DFT results

compound, case, theory, remark, energy of the substitutional Mo above the most stable state of Mo there [eV], energy of the pair of substitutional Mo and a vacancy on Rh sites above the most stable state of Mo there [eV]
diffusion of Mo in the plane of the coincidence interface of Rh(111) with Si-terminated 3C-SiC(111), "matched at 4:3 surface cells, rotated by 30°, SiC strained by 0.7% and 0.7%", RPBE, the same calculation in r2SCAN missed its lab check; an idealized interface, 0.00, 1.24